DFT results

LDA predicts that single-layer AlInSSe$_2$ with the α-In$_2$Se$_3$ structure, layer sequence Se–Al–S–In–Se from the bottom (reference: polar form with bottom tetrahedral metal, reversed-polarization form at its own equilibrium lattice constant) (remark: not checked against measurements) has a total-energy difference E − E(polar) of 135.55 meV per 5-atom cell.
PBEsol predicts that α-In$_2$Se$_3$-type monolayer Ga$_2$S$_2$Se (S-Ga-S-Ga-Se, bottom to top) (E(AbCaB) − E(polar, fourfold metal below), AbCaB with sixfold metals and centred middle anion in the polar cell) (remark: not checked against measurements) has a total-energy difference E − E(polar) of 430.36 meV per 5-atom cell.
PBEsol gives an α-In$_2$Se$_3$-type monolayer of AlGaSe$_3$ (Se-Al-Se-Ga-Se from the bottom) (polar AbBaC stacking held at the lattice of the polar form, whose tetrahedral metal is at the bottom) (remark: not checked against measurements) a total-energy difference E − E(polar) of -2.83 meV per 5-atom cell.
r²SCAN predicts that α-In$_2$Se$_3$-type monolayer Al$_2$S$_2$Se (S-Al-S-Al-Se, bottom to top) (E(AbCaB) − E(polar, fourfold metal below), AbCaB with sixfold metals and centred middle anion in the polar cell) (remark: not checked against measurements) has a total-energy difference E − E(polar) of 422.68 meV per 5-atom cell.
HSE06 on r2SCAN+rVV10 geometries gives an α-In$_2$Se$_3$-type monolayer of AlInTe$_3$ (Te-Al-Te-In-Te from the bottom) (polarization-flipped form with the fourfold metal on top, at the lattice of the polar form with the fourfold metal at the bottom) (remark: not checked against measurements) a total-energy difference E − E(polar) of 1.30 meV per 5-atom cell and an electrostatic potential difference (top vacuum minus bottom vacuum) of 1.222 V.
r²SCAN gives monolayer Al$_2$Te$_3$ in the α-In$_2$Se$_3$ structure (in a form with sixfold metals and the middle anion centred (AbCaB), on its own relaxed lattice) (remark: not checked against measurements) a total-energy difference E − E(polar) of 329.00 meV per 5-atom cell.
PBEsol gives single-layer α-In$_2$Se$_3$-structured Ga$_2$SeTe$_2$ with atomic planes Se/Ga/Te/Ga/Te from the bottom up (polar AbBaC stacking held at the lattice of the polar form, whose tetrahedral metal is at the bottom) (remark: not checked against measurements; rough, as the gap is nearly or fully closed; the gap closes away from the polar form, so it's sensitive to the k-mesh) a total-energy difference E − E(polar) of 3.96 meV per 5-atom cell.